Simulation summary

| formula | symmetry | method | minimum first-shell coordination distance d_min of Cd [Å] | distance from Cd to its farthest first-shell neighbor [Å] |
|---|---|---|---|---|
| MgCd2Te3 | Cc, No. 9 | HSE06 hybrid DFT | 2.840 | 2.845 |